transition-state theory on HSE06-D3(BJ)//r2SCAN+rVV10 predicts that pentakis(dimethylamido)tantalum adsorbed on a full inhibitor layer of (dimethylamino)trimethylsilane (bound by SiMe3(NMe2) + H* → SiC3H9* + C2H7N; 0.7 per nm²) on methylated amorphous SiO2 (a model of SiOCH), with 2.8 Si-CH3 and 1.4 OH per nm² (1.45 nm² cell, gas at 10 Pa) (remark: not checked against measurements; one patch of a glass that a learned potential made; the slab may have a lower form; with estimated vibrations) has a log10 of the fractional coverage of physisorbed or chemisorbed intact molecules in equilibrium with the gas at 250 °C, not counting reactions of -8.0. transition-state theory on r2SCAN+rVV10 gives (cyclopentadienyl)tris(dimethylamido)zirconium adsorbed on a full inhibitor layer of aniline (bound by aniline → C6H6N* + ½ H2; 2.0 per nm²) on bare W(110) slab (1.48 nm² cell, gas at 10 Pa) (remark: not checked against measurements; its electronic state is in doubt; with estimated vibrations) a log10 of the fractional coverage of physisorbed or chemisorbed intact molecules in equilibrium with the gas at 250 °C, not counting reactions of -5.2. transition-state theory on rev-vdW-DF2//r2SCAN+rVV10 gives tricarbonyl(cycloheptatriene)molybdenum adsorbed on a full inhibitor layer of acetylacetone (enol) (bound by Hacac + NH2* → C5H7O2* + NH3; 3.4 per nm²), less one molecule per cell, on a-Si3N4 with an areal density of 4.3 per nm² for NH2 and 4.3 per nm² for NH (1.16 nm² cell, gas at 10 Pa) (remark: not checked against measurements; one patch of a glass that a learned potential made; the slab has a lower form; with estimated vibrations) a log10 of the fractional coverage of physisorbed or chemisorbed intact molecules in equilibrium with the gas at 250 °C, not counting reactions of -8.2. transition-state theory on r2SCAN+rVV10 predicts that MoOCl4 adsorbed on a full inhibitor layer of acetic acid (bound by AcOH + OH* → C2H3O2* + H2O; 5.4 per nm²), less one molecule per cell, on amorphous Al2O3 with 7.2×10¹⁴ OH/cm² (1.11 nm² cell, gas at 10 Pa) (remark: not checked against measurements; one patch of a glass that a learned potential made; the reference layer relaxed to a lower form; the slab has a lower form; with estimated vibrations) has a log10 of the fractional coverage of physisorbed or chemisorbed intact molecules in equilibrium with the gas at 400 °C, not counting reactions of -5.8. transition-state theory on optB88-vdW//r2SCAN+rVV10 gives RuO4 adsorbed on a full inhibitor layer of trichloro(propyl)silane (bound by Si(nPr)Cl3 → SiC3H7Cl* + 2 Cl*; 1.3 per nm²) on bare Ru(0001) slab (1.57 nm² cell, gas at 10 Pa) (remark: not checked against measurements; with estimated vibrations) a log10 of the fractional coverage of physisorbed or chemisorbed intact molecules in equilibrium with the gas at 250 °C, not counting reactions of 0.0.